crystal; case; functional; remark; (d_7,8 − d_bulk)/d_bulk for cation planes numbered from the +P face [%]
a free-standing (101) film of 8 cation layers cut from polar orthorhombic (Pca21) ZrO2; polar axis c, 1×2 cell, with 3 × (F⁻ added on the positive face and O replaced by F on the negative face) per 74 Å² cell; r2SCAN+rVV10; not checked against measurements; -7.9
free-standing (011) slab of polar orthorhombic (Pca21) Hf₀.₅Zr₀.₅O₂ with 8 cation layers; polarization along c, Hf and Zr on alternating planes, (1×2) surface cell of 75 Å² with 3 extra F⁻ on the positive side and 3 F on O sites on the negative side; r2SCAN+rVV10; not checked against measurements; -5.9
free-standing (001) slab of polar orthorhombic (Pca21) HfO₂ with 8 cation layers; polar axis [001], no adsorbates, faces labeled by the initial (as-cut) polarization direction; r2SCAN+rVV10; "this method missed its lab check; the film left that phase as it relaxed, and what it became depends on the search"; 4.5